formula & case & functional & remark & ground-state QTAIM charge of Cl [e] & Q$_{Bader}$ of Cl (final state, incl. core-hole charge) [e] & ΔN$_{Bader}$ of the adsorbate (core-hole state minus ground state, overestimates charge transfer) \\
\hline
dried amorphous SiO2, with strained, exposed Si and 1.4 free OH per nm² & Cl atom (bonded to Si of the surface) of reacted SiCl4 (split into Cl3Si (on O) and Cl (on Si)), coverage 0.69 per nm² & r2SCAN on r2SCAN+rVV10 geometries & one small patch, and a learned potential made the glass; the surface is metastable, as it has a lower form; other products may be lower & -0.76 & 0.05 & 0.18 \\